DFT results

formula; space group; case; method; remark; workfunction [eV]; measured
(010) RuIrCo3 surface; Imm2, No. 44; slab thickness = 3.5 Å; HSE06; doubtful: the cells may be in different spin or electronic states, so their differences needn't come from the stated change; 4.5; -
(100) SrPd2ZnAl surface; I-4m2, No. 119; slab thickness = 6.3 Å; PBEsol; -; 3.8; -
La2PtAl; R3m; (11-20) surface, 9.1 Å film; HSE12; -; 3.3; -
(100) Ta8V surface; I4/mmm, No. 139; slab thickness = 9.7 Å; HISS; -; 3.8; -
(010) aluminium antimonide surface; Cm, No. 8; slab thickness = 6.4 Å; HSE06; -; 4.1; AlSb (zincblende, F-43m): work function 4.86 eV
(11-20) BaNi3 surface; R-3m, No. 166; slab thickness = 8.1 Å; HISS; doubtful: the cells may be in different spin or electronic states, so their differences needn't come from the stated change; 2.7; -
MgLaNiAl; -; (110) film, thickness: approx. 8 Å, indexing: ordered cell, substitution: In for outermost Al; r2SCAN; -; 4.1; -
PdCu5Zn6; Cmmm; (010) surface, 17.2 Å film; PBEsol; -; 4.6; -